Crystal; Space group; Theory; Theoretical bandgap [eV]
Ge5SSe3Te; I4mm, no. 107; HISS; 0.60
Be2Zn3CdSe2S2Te2; P1, no. 1; DD-PBE0+SOC; 2.36
AgHg2LuSe2S2; Cm, no. 8; DFT (r2SCAN); 0.43
AgGeP; R3m, no. 160; hybrid DFT (HSE06); 1.35